With r2SCAN ΔSCF on r2SCAN+rVV10 geometries, we obtain for a surface Ni atom (bonded to 6 Al and 4 Ni, and to I of the adsorbate; 0.1 Å below the adsorbate-free surface's top heavy atom; one of 2 alike) beside intact adsorbed SiH2I2 on bare NiAl (110) substrate (coverage 1.08 per nm²) (remark: its lab check passed, but had no case like this; partly dissociated, with a bond stretched by over 18%) a core-level Ni 2p3/2 binding energy (from the Fermi level, calibrated to one measured line) of 852.65 eV, a core-level Ni 2p3/2 binding-energy shift (relative to the substrate's own line) of -0.22 eV, an initial-state part of the Ni 2p3/2 shift (relative to the substrate's own line) of -0.29 eV and a final-state (screening) part of the Ni 2p3/2 shift (relative to the substrate's own line) of 0.07 eV.